| compound | symmetry | case | theory | remark | substitution energy [eV] |
|---|---|---|---|---|---|
| rhombohedral CsNaTlBi | R3m | Se substituting for Bi, 1/8 substitution | DFT (r2SCAN) | - | -1.55 |
| rhombohedral Bi2Se3 | R-3m | Sb substituting for Se (3-fold site), 1 in 21 | BEEF-vdW | doubtful: it includes the strain energy of another functional's geometry | 1.45 |
| hexagonal Nb5Si3 | P63/mcm | Rh substituting for Si, 1/12 substitution | DFT (PBEsol) | - | 1.23 |
| trigonal Pt3S2Se2Te2 | P3m1 | As substituting for S (site 2 of 2), 1/8 substitution | rVV10 | - | 0.09 |
| orthorhombic V3Cr3Mn2 | Pmmm | Sn substituting for Cr (next to 2 Cr and 6 V), 1/12 substitution | SOGGA | doubtful: it includes the strain energy of another functional's geometry | 1.32 |
| Cu2CdSnTe4 | I-42m | Mn substituting for Cd, 1 in 4 | PET-OMat-S (machine-learned potential) | - | 0.66 |
| La2PtAs2 | P63/mmc | Bi substituting for As (6-fold site), 1 in 12 | hybrid DFT (HSE06) | - | 1.20 |
| trigonal ordered HfS0.75Se1.25 | P3m1 | Te substituting for Se (site 4 of 5), 1/20 substitution | DFT-LDA | doubtful: it includes the strain energy of another functional's geometry | 0.91 |
| rhombohedral SrPt4Ga2Al | R-3m | Na substituting for Sr, 1/4 substitution | DFT (PBEsol) | - | 1.89 |
| TiSi2 | P3212 | Pb substituting for Ti, 1 in 9 | SevenNet-0 (machine-learned potential) | - | 4.81 |
| D022 VAl3 | - | Sc substituting for vanadium, 1/9 substitution | LAK | doubtful: it includes the strain energy of another functional's geometry | 0.62 |
| pyrochlore Tl2Pt2O7 | - | Ga substituting for Tl, 1/8 substitution | r²SCAN+rVV10 | - | -1.93 |
| RbVN2 | Fd-3m | C substituting for N, 1 in 16 | SOGGA | doubtful: the cell's symmetry or starting geometry may have kept it from a lower structure | 3.55 |
| rhombohedral IrPd3As8 | R-3 | Sb substituting for As (next to 1 As and 3 Pd), 1/16 substitution | r²SCAN+rVV10+SOC | doubtful: it includes the strain energy of another functional's geometry | 0.24 |
| La2PtCu3Al4 | C222 | Pb substituting for Al (site 2 of 3), 1 in 12 | MS-B86bl | doubtful: it includes the strain energy of another functional's geometry | 0.35 |
| tetragonal Pt5InGe | P4/mmm | Cu substituting for Pt (12-fold site), 1/20 substitution | DFT (r2SCAN) | - | -0.03 |